DFT results

hexagonal ZrRhGa (10-10) [P-62m], thickness t = 12.5 Å | HSE06 (remark: doubtful: it includes the strain energy of another functional's geometry) | γ_surf 2.11 J m⁻²
rhombohedral BaSrTe2 [R-3m] | r²SCAN+D3(BJ) | atomic volume 40.0 Å3/atom
SnZnSe2 [P63mc] | rVV10 | harmonic mean of the directional hole effective masses 0.366 m_e | G_Hill 11.29 GPa | polycrystalline Young's modulus (Hill) 29.82 GPa | stiffness matrix element C11 64.31 GPa | stiffness matrix element C12 24.27 GPa
monoclinic In5N2P3 [Cm], neutral missing In atom (site 2 of 5), supercell size: 30 atoms, reference: pure elements | r²SCAN+D3(BJ)-ATM | energy of formation 2.97 eV
Ca2Pt3AuGe4 [P-4m2], neutral B interstitial, 30-atom cell | HSE06 | density of states within about 0.4 eV of the Fermi energy 0.327 states/eV per atom
tetragonal V5Al4 [I4/mmm], Ta-for-vanadium substitution (next to 6 Al and 6 V), site fraction 1/15 | r2SCAN | density of states within about 0.4 eV of the Fermi energy 0.601 states/eV per atom
orthorhombic Zr3IrN [Cmcm] | r2SCAN | lattice parameter along the a axis 3.318 angstrom | lattice constant b 11.53 angstrom | cell length c 8.862 angstrom
tetragonal NdIrP [I4_1md] | r2SCAN | density of states within about 0.2 eV of the Fermi energy 0.589 states/eV per atom | spin polarisation near the Fermi level 12.65 % | largest local magnetic moment (spin contribution) 2.763 Bohr magnetons
monoclinic W2S3Te [C2/m], nanosheet, layer count 1 | HISS | computed lowest direct bandgap 2.171 eV
hexagonal Ir5Co (10-10) [P-62m], thickness t = 8.1 Å | PBEsol (remark: not the ground state) | average nearest-neighbor distance 2.534 angstrom | geometric slab thickness excluding atomic radii 6.480 angstrom | min. internuclear distance 2.520 angstrom
tetragonal Ag5Al2 (110) [I4/mmm], thickness t = 6.5 Å | PET-MAD-S 1.6 (machine-learned potential) | γ_surf 0.99 J m⁻²
trigonal MgBe2P2 (10-11) [P-3m1], thickness t = 14.0 Å | HSEsol | computed lowest direct bandgap 2.382 eV